| Crystal | Space group | System | Functional | Remark | Result |
|---|---|---|---|---|---|
| zinc-blende InP | F-43m | As on In's site, net spin 0 μB at charge +2 and 1 μB at charge +1 | DD-r²SCAN | such barriers missed their lab check, and real ones can be far lower | Marcus capture barrier (electron capture at charge +2) 0.35 eV; classical capture barrier from the configuration-coordinate curves (hole capture at charge +1) 0.12 eV; Marcus capture barrier (hole capture at charge +1) 0.10 eV |
| the aqueous oxidation of the Si-Ge bond of Si(GeH3)3-GeH3 (a cluster model of SiGe) by H2O2 with F⁻ | - | 3 further explicit waters, etchant at 1 mol/L, its parts already together, multistep oxidation | r²SCAN-D4/SMD//B3LYP-D4 | this method missed its lab check | Gibbs energy of the reactant complex relative to the separated reactants (25 °C) 23.6 kJ/mol; Gibbs energy of the first transition state relative to the separated reactants (Si-O forms and 2 H transfers, 25 °C) 78.9 kJ/mol; Gibbs energy of the intermediate relative to the separated reactants (adduct, 25 °C) 70.7 kJ/mol; Gibbs energy of the second transition state relative to the separated reactants (Ge-O forms, Si-Ge breaks, O-O breaks and H transfer, 25 °C) 73.5 kJ/mol; Gibbs energy of the product complex relative to the separated reactants (25 °C) -373.1 kJ/mol |
| isolated Mn adatom on Au(100) | - | - | transition-state theory on r²SCAN+rVV10 | this method missed its lab check on barriers | rate per path of hopping in the easiest direction (25 °C) 1.0 s⁻¹; rate per path of hopping in the easiest direction (100 °C) 360 s⁻¹; rate per path of hopping in the easiest direction (250 °C) 280000 s⁻¹; rate per path of hopping in the easiest direction (400 °C) 1.1e+07 s⁻¹ |
| As substituting for Si at the coincidence CoSi2–Ta interface (Si-terminated CoSi2(111), bcc Ta(110)) | - | areal solute density 1/1.22 nm⁻², commensurate 5:8 surface cells, θ = 24.7°, ε(Ta) = 0.5%, -1.5% | r2SCAN | this method missed its lab check; an idealized interface, with no sites tried inside the Ta; the conductor would break within itself first | Rice-Wang change in the work of separation per solute atom (negative if embrittling) (solute on the CoSi2 fracture surface) -1.17 eV; change in the work of separation per area (solute on the CoSi2 fracture surface) -0.15 J/m² |